Calculated properties

Task: estimate the PBEsol on HSE06 geometries result for an O vacancy (charge +2; 2.7 Å into the amorphous Hf0.5Zr0.5O2 from the interface; nearest its centre are O at 1.5 Å, O at 1.7 Å and Zr at 1.8 Å) in a stack of amorphous Hf0.5Zr0.5O2 on amorphous SiO2 (remark: atoms' shifts narrowly missed their lab check; one small model of the interface; includes a wider rearrangement of the stack; atoms move off their sites).
Answer: initial-state O 1s BE shift due to the defect for the atom with the lower of 2 distinct values 3.3 Å from its center 0.14 eV, defect-induced O 1s core-level binding energy shift (initial-state approximation, single atom at 3.3 Å from the defect centre, higher-valued of 2 groups there) 0.28 eV, initial-state Zr 3d binding energy shift due to the defect, for a single atom 3.4 Å from the defect centre 0.51 eV, initial-state Hf 4f binding energy shift due to the defect, for a single atom 3.5 Å from the defect centre 0.37 eV and initial-state O 1s binding energy shift due to the defect, for a single atom 3.5 Å from the defect centre 1.24 eV

Q: What does PBEsol on HSE06 geometries give for interstitial H (charge +1; 0.6 Å into the amorphous SiO2 from the interface; nearest its centre are H at 0.0 Å, O at 1.0 Å and O at 2.0 Å) in a stack of amorphous SiO$_{2}$ on an amorphous InGaZnO$_{4}$ substrate (remark: atoms' shifts narrowly missed their lab check; one small model of the interface)?
A: The defect-induced O 1s core-level binding energy shift (initial-state approximation, single atom at 3.5 Å from the defect centre, higher-valued of 2 groups there) is 0.40 eV, the initial-state Si 2p binding energy shift due to the defect, for a single atom 3.6 Å from the defect centre is 0.45 eV, the initial-state O 1s binding energy shift due to the defect, for a single atom 3.6 Å from the defect centre is 0.42 eV and the initial-state O 1s binding energy shift due to the defect, for a single atom 3.7 Å from the defect centre is 0.50 eV.

Q: What does PBEsol on HSE06 geometries give for a Si dangling bond (backed by two Si and one O) (charge 0; spin moment 1 μB; 0.6 Å into the Si from the interface; nearest its centre are Si at 0.0 Å, O at 1.7 Å and Si at 2.3 Å) in a stack of HfSiO4 on Si(001) (remark: atoms' shifts narrowly missed their lab check; one small model of the interface)?
A: The initial-state O 1s binding energy shift due to the defect, for a single atom 4.1 Å from the defect centre is 0.04 eV and the initial-state Si 2p binding energy shift due to the defect, for a single atom 4.2 Å from the defect centre is 0.01 eV.

Q: What does PBEsol on r2SCAN geometries give for an O vacancy (3.9 Å into the orthorhombic Hf0.5Zr0.5O2 from the electrode's outer plane that the polarization points towards; nearest its centre are Hf at 1.9 Å, Zr at 2.0 Å and Hf at 2.1 Å) in a stack of orthorhombic Hf$_{0.5}$Zr$_{0.5}$O$_{2}$ thin film between (111)-oriented TiN electrodes, with 5.6 additional oxygen atoms per square nanometer (remark: atoms' shifts narrowly missed their lab check; one small model of the interface; the oxide has a head-to-head domain wall)?
A: The defect-induced chemical shift of the oxygen 1s binding energy (initial state, one atom, 3rd highest value among 3 environments at 2.6 Å from the defect centre) is 0.03 eV, the initial-state O 1s BE shift due to the defect for the atom with the 2nd highest of 3 distinct values 2.6 Å from its center is 0.11 eV, the initial-state O 1s core-level shift (CLS) in binding energy due to the defect for a single atom at 2.6 Å from its centre (highest in value of 3 inequivalent sites there) is 0.18 eV, the initial-state Zr 3d binding energy shift due to the defect, for a single atom 2.9 Å from the defect centre is -0.18 eV, the initial-state O 1s binding energy shift due to the defect, for a single atom 3.0 Å from the defect centre is -0.01 eV and the initial-state O 1s binding energy shift due to the defect, for a single atom 3.1 Å from the defect centre is 0.04 eV.

Q: What does PBEsol on r2SCAN geometries give for N on O's site (2.1 Å into the amorphous HfO2 from the electrode's outer plane; nearest its centre are N at 0.0 Å, Ta at 1.8 Å and Hf at 2.1 Å) in a stack of amorphous HfO$_{2}$ capacitor with TaN(001) electrodes and 4.8 excess O atoms per nm² (remark: atoms' shifts narrowly missed their lab check; one small model of the interface; the stack has a lower, rebuilt form; includes a wider rearrangement of the stack)?
A: The initial-state O 1s binding energy shift due to the defect, for a single atom 3.0 Å from the defect centre is -0.12 eV, the initial-state N 1s BE shift due to the defect for the atom with the lower of 2 distinct values 3.1 Å from its center is -0.27 eV, the defect-induced N 1s core-level binding energy shift (initial-state approximation, single atom at 3.1 Å from the defect centre, higher-valued of 2 groups there) is -0.08 eV, the initial-state O 1s BE shift due to the defect for the atom with the lower of 2 distinct values 3.1 Å from its center is 0.10 eV, the defect-induced O 1s core-level binding energy shift (initial-state approximation, single atom at 3.1 Å from the defect centre, higher-valued of 2 groups there) is 0.23 eV and the initial-state N 1s binding energy shift due to the defect, for a single atom 3.2 Å from the defect centre is 0.35 eV.

Task: estimate the PBEsol on HSE06 geometries result for an O vacancy with added H (charge +3; 0.4 Å into the amorphous InGaZnO4 from the interface; nearest its centre are H at 0.0 Å, O at 1.0 Å and O at 2.3 Å) in a stack of amorphous Al$_{2}$O$_{3}$ on an amorphous InGaZnO$_{4}$ substrate (remark: atoms' shifts narrowly missed their lab check; one small model of the interface; includes a wider rearrangement of the stack; an unsure alignment; atoms move off their sites; the passivant doesn't stay bonded at the defect).
Answer: initial-state O 1s BE shift due to the defect for the atom with the lower of 2 distinct values 3.2 Å from its center -0.20 eV, defect-induced O 1s core-level binding energy shift (initial-state approximation, single atom at 3.2 Å from the defect centre, higher-valued of 2 groups there) 1.08 eV, initial-state Al 2p binding energy shift due to the defect, for a single atom 3.2 Å from the defect centre 1.47 eV and initial-state Ga 2p binding energy shift due to the defect, for a single atom 3.4 Å from the defect centre 0.79 eV

Task: estimate the PBEsol on HSE06 geometries result for an O vacancy with added 2 H (charge 0; 1.0 Å into the amorphous SiO2 from the interface at the Si face (0001) of 4H-SiC; nearest its centre are H at 0.9 Å, H at 1.0 Å and Si at 1.7 Å) in a stack of SiO$_{2}$ on the {0001} faces of 4H-SiC (remark: atoms' shifts narrowly missed their lab check; one small model of the interface).
Answer: initial-state O 1s BE shift due to the defect for the atom with the lower of 2 distinct values 3.1 Å from its center -0.15 eV, defect-induced ΔE$_{B}$(O 1s) (initial state, averaged over 2 atoms 3.1 Å from the defect center, higher of 2 distinct values there) 0.04 eV, initial-state C 1s binding energy shift due to the defect, for a single atom 3.2 Å from the defect centre -0.26 eV, defect-induced Si 2p XPS binding energy shift in the initial-state approximation, averaged over 2 atoms located 3.3 Å from the center of the defect 0.08 eV, initial-state O 1s binding energy shift due to the defect, for a single atom 3.4 Å from the defect centre -0.04 eV and defect-induced O 1s XPS binding energy shift in the initial-state approximation, averaged over 2 atoms located 3.5 Å from the center of the defect 0.03 eV